Crystal; System; Functional; Remark; Eem for electron capture at q = +6 (vertical, if radiative) [eV]; Vertical photoionization energy for electron emission from charge state +5 [eV]
m-hafnium dioxide; O-site S (SO), on the O site with 3 Hf neighbours at a mean 2.08 Å, net spin 0 μB at charge +6 and 1 μB at charge +5, in a metastable form at charge +5; HISS; "it has rearranged away from the named sites; the same atoms are lower as another defect; one charge is never the lowest (negative U); an unsure charge correction; such values missed their lab check"; 1.39; 6.10